Simulation summary

| formula | symmetry | system | functional | remark | result |
|---|---|---|---|---|---|
| w-GaN:B with B at 16.7% of cation sites | - | zero stress, single Ga₄₀B₈N₄₈ SQS, monodomain state | DFT (LDA) | not checked against measurements; functionals disagree widely | piezoelectric stress constant e33 -1.14 C m⁻² |
| amorphous multicomponent oxide with In, Ga and Zn cations in a mole ratio of 4:2:3 | - | In atom (bonded to 6 O; 2.98 Å from the defect) at interstitial H (charge -1; as a hydroxyl; nearest metals Ga at 2.4 Å, Zn at 2.5 Å, Ga at 2.8 Å, Ga at 2.9 Å and In at 3.0 Å) | DFT-r2SCAN | such values missed their lab check, which had only other elements; a learned potential made the glass; it may ionize in a larger cell; metals trap two of the electrons, and in HSE06 such forms are almost never as stable as charge +1; includes a lasting rearrangement of the glass | C_Q(¹¹⁵In) -181 MHz; quadrupole asymmetry parameter η 0.74 |
| the reaction AlH(N(CH3)3)* → Al(N(CH3)3)* + H* on Al/Co-terminated CoAl(110) | - | - | rev-vdW-DF2 | this method puts whole depositions too far uphill | reaction energy with each species adsorbed separately -0.25 eV |
| initially unpassivated NiAl(110) with bromine adsorbed to an areal density of 13.0 atoms/nm² | - | removal of one surface atom as AlBr3(g), 0.92 nm² slab cell | r²SCAN+rVV10 | not checked against measurements; a rebuilt layer, which a real surface needn't reach; an upper bound | ΔE_rem (minimum over sites found, any ligands supplied by the surface) 0.97 eV |
| formation of the W(CO)₄(NH₃)⁻ product ion from gas-phase W(CO)₅(NH₃)⁻ by CO loss | - | - | ωB97M-V//ωB97X-D3(BJ) | not checked against measurements | ΔE of dissociation at 0 K 1.23 eV |
| pristine Ru(0001) | - | reaction C5HF6O2* + H2 → Hhfac + H* at a full inhibitor layer of hexafluoroacetylacetone (enol) (bound by Hhfac → C5HO2F6* + ½ H2; 2.5 per nm²), in-plane cell area 1.57 nm² | r²SCAN+rVV10 | - | Bader charge on the reacting F atom in the transition state -0.68 e |
| amorphous multicomponent oxide with In, Ga and Zn cations in a mole ratio of 1:2:1 | - | O atom (neighbours Ga at 1.83 Å (which has 4 O), Zn at 1.96 Å (5 O), In at 2.14 Å (5 O)), defect-free, melt-quenched sample 3, broadened by 1 eV, energy scale aligned to the experimental peak of ZnO | r²SCAN with half a core hole | not checked against measurements; a learned potential made the glass | O K-edge absorption cross section at the 1st of 3 peaks 0.97 Mb; O K-edge absorption cross section at the 2nd of 3 peaks 1.13 Mb; σ_peak (O K-edge XAS, peak 3 of 3) 0.94 Mb |
| amorphous-phase HfSiO₄ | - | one triplet O2 molecule, site of lowest insertion energy in one supercell, nearest atom of the unperturbed glass 3.1 Å from its center, tightest contact O–Hf 2.78 Å | rev-vdW-DF2 on r²SCAN+rVV10 geometries | not checked against measurements; a learned potential made the glass; bonds of the glass change; the search can miss sites where the gas takes an electron or reacts | energy of solution from the gas phase (negative if energetically favourable) -0.31 eV |
| bare Co(0001) surface | - | C atom (in C8H10O2Ru; bonded to 3 C and Ru; one of 2 alike) of the adsorbed product of the step Ru(dmbd)(CO)3 → Ru(dmbd)(CO)2* + CO* (dmbd = 2,3-dimethylbutadiene), adsorption density 1.19 nm⁻² | RPBE ΔSCF on r²SCAN+rVV10 geometries | not checked against measurements; the product may have lower forms; a charge-transfer final state, so the main line may lie higher | core-level C 1s binding-energy shift (relative to C bonded to 3 C and Ru in gaseous Ru(dmbd)(CO)3, after adding the adsorbate-free surface's work function) -1.50 eV |
| OH-passivated 4H-SiC(0001) (one Si–OH bond per topmost Si) | - | reaction O-H* + HfCl4 → O-HfCl3* + HCl, in-plane cell area 0.98 nm² | ωB97M-V//r²SCAN+rVV10 | not checked against measurements; on the hexagonally stacked one of this polytype's two terraces | reaction energy from the separated reactants to the adsorbed products -1.57 eV; E(separated products) − E(separated reactants) -1.20 eV; reaction energy for desorption of the gaseous product 0.37 eV |
| c-Si | - | As–Zn defect pair (As_Si–Zn_Si), charge 0, spin 1/2, about Cs symmetry, nucleus: Si with 4 Si at 2.35 to 2.36 Å, 3.81 Å from the atom with the most spin, mean of 2 alike, the higher in isotropic coupling's size of 2 such | DFT-HSE06 | the isotropic part lacks core polarization | ²⁹Si isotropic hyperfine coupling constant -6.43 MHz; b(²⁹Si) (A∥ = a + 2b) -2.77 MHz |
| decomposition of surface-bound Rh(C₂H₅)F₅ to surface-bound Rh(C₂H₄)F₅ and hydrogen adatom on Rh(111) | - | - | harmonic transition-state theory on r²SCAN+rVV10//rev-vdW-DF2 | the same calculation in rev-vdW-DF2 missed its lab check on barriers; the energy of spin polarization is rev-vdW-DF2's; the slab's lower magnetic state isn't used; further bonds break past the saddle | log10 of the forward rate constant in s⁻¹ at 200 °C 4.8; log10 of the forward rate constant in s⁻¹ at 300 °C 6.1; log10 of the forward rate constant in s⁻¹ at 400 °C 7.1; log10 of the reverse rate constant in s⁻¹ at 300 °C, per site at unit coverages 1.6 |
| Al₂Cu | I4/mcm, No. 140 | free-standing 0.57 nm thick (110) film, 5 atomic planes thick, aluminum outermost on each side, initially 1.35 Å from the aluminum plane beneath | PBEsol on rescaled r²SCAN geometries | - | electronic density of states at the Fermi energy, N(E_F) 0.632 states/(eV atom) |
| isolated Nb⁰–Ba⁰ atom pair | - | lowest-lying state found, unrestricted orbitals | scalar-relativistic CCSD(T) | unlike r2SCAN's | excess of α over β electrons at an interatomic distance of 2.2 Å 1 |
| 0.25 ML O(fcc)/Ir(111)-(2×2) | - | N atom (bonded to 3 Si, and to Ir of the surface) of intact adsorbed trisilylamine, adsorption density 0.98 nm⁻² | PBEsol ΔSCF on r²SCAN+rVV10 geometries | not checked against measurements; at best metastable, as a reacted form is lower | nitrogen 1s core-electron binding energy shift (ΔCEBE) from N bonded to 3 Si in gaseous SiH₃(NSi₂H₆), after addition of the work function of the surface without adsorbate -0.19 eV |
| aqueous reaction with reactants H₂O₂ and SiH₂(OH)(SiH₂PH₂) and products H₂O and SiH₂(OH)(OSiH₂PH₂) | - | non-ionized species at 1 mol·L⁻¹ in pure water, solvent not modeled explicitly | PBE0-D3(BJ)/SMD//B3LYP-D4 | checked against only a few measurements | free energy of reaction ΔG_r (T = 25 °C) -507.9 kJ mol⁻¹ |